First-principles data

With r2SCAN meta-GGA, we obtain for Sc4GeC2As in P-6m2 an electrons per atom (filled shells, Sc 3d) of 1.7, an electrons per atom (filled shells, Ge 4s) of 1.6, a band centre from the Fermi level (filled shells, Ge 4s) of -7.90 eV, an electrons per atom (filled shells, Ge 4p) of 2.9, a band centre from the Fermi level (filled shells, Ge 4p) of -1.92 eV and an electrons per atom (filled shells, C 2p) of 3.5. Calculations on Tl2Ag(CO3)2 in #12 with r2SCAN meta-GGA yield an electrons per atom (filled shells, C 2p) of 1.4, a band centre from the valence band top (filled shells, C 2p) of -6.52 eV, an electrons per atom (filled shells, O 2p) of 4.7 and a band centre from the valence band top (filled shells, O 2p) of -3.75 eV. Calculations on La2Rh3AuSn4 in #115 with r2SCAN meta-GGA yield an electrons per atom (filled shells, Au 5d) of 9.6, a band centre from the Fermi level (filled shells, Au 5d) of -5.20 eV, an electrons per atom (filled shells, Sn 5s) of 1.3, a band centre from the Fermi level (filled shells, Sn 5s) of -7.81 eV, an electrons per atom (filled shells, Sn 5p) of 2.7 and a band centre from the Fermi level (filled shells, Sn 5p) of -2.98 eV. Calculations on ordered Cs0.375Rb0.5Na0.125I in #166 with r2SCAN+rVV10 yield an electrons per atom (filled shells, Cs 5p) of 6.0, a band centre from the valence band top (filled shells, Cs 5p) of -6.80 eV, an electrons per atom (filled shells, Rb 4p) of 6.0, a band centre from the valence band top (filled shells, Rb 4p) of -9.43 eV, an electrons per atom (filled shells, I 5p) of 5.7 and a band centre from the valence band top (filled shells, I 5p) of -0.44 eV.